First-principles data

r²SCAN run on Hg, film, in (001) orientation,, about 8 Å thick finished: electron affinity χ = 3.95 eV
PBEsol run on Ti2TaVGe2Si6 (C2) finished: enthalpy of formation = -0.54 eV per atom
optB88-vdW run on orthorhombic CoNiCu (#44), (010) face, 8.8 Å film finished: DOS within ~0.2 eV of E_F = 1.264 states/eV per atom, electron spin polarization in an energy window around E_F = -76.08 %, largest local magnetic moment (spin contribution) = 1.798 μB
PBE run on orthorhombic ordered Ta0.5Nb0.5C (#25), P_C center (next to 2 Nb and 4 Ta), 1 in 16 finished: DOS within ~0.4 eV of E_F = 0.689 states/eV per atom
r²SCAN run on monoclinic Hf2Sn2S7Te (#8), neutral V_S center (site 3 of 5), 24-atom cell finished: average outward displacement of the defect's nearest neighbors = 0.114 Å, largest displacement of a host atom = 0.493 Å
PBE run on trigonal LiAg (#156), neutral V_Ag center (site 2 of 2), 36-atom cell finished: average outward displacement of the defect's nearest neighbors = -0.034 Å, largest displacement of a host atom = 0.053 Å
PBEsol run on tetragonal FeCoNi (#107), (100) face, 3.7 Å film finished: average nearest-neighbor distance = 2.321 Å, extent of the slab's atomic coordinates along the surface normal = 2.355 Å, shortest nearest-neighbor distance = 2.199 Å
PBE run on tetragonal Rb5H4Cl (#139), (001) face, 12.4 Å film finished: extent of the slab's atomic coordinates along the surface normal = 9.884 Å, shortest nearest-neighbor distance = 2.848 Å
PBE run on monoclinic Sc2InAl2N5 (#12), S_N center (next to 1 Al, 2 In and 3 Sc), 1 in 15 finished: calculated widest band gap in the vicinity of the Fermi level = 1.739 eV, calculated HOMO-LUMO gap = 0.000 eV
PBE run on monoclinic In6P4SbAs (#5) finished: average bond length from As to its 4 closest atoms = 2.682 Å, average bond length from Sb to its 4 closest atoms = 2.799 Å
LDA run on simple cubic Ge (Pm-3m), (001) surface, 8.1 Å film finished: surface formation energy = 0.64 J/m2 [observed: Ge (Fd-3m): surface energy 1.06 J/m² ({111} implied)]
r2SCANh run on alpha-MnSO4, N_O center (3-fold site), 12.5% N finished: calculated widest band gap in the vicinity of the Fermi level = 1.605 eV, calculated HOMO-LUMO gap = 0.000 eV, total magnetic moment per cell = 9 μB, largest local magnetic moment (spin contribution) = 4.271 μB